DFT results

When BiTeSe (C2/m) is calculated with HSE06, the theoretical band gap is 1.12 eV.
When Dy₂CoGa₆ (Fm3̄m, cubic) is calculated with r2SCAN (remark: 4f levels left out), the theoretical band gap is 0.00 eV.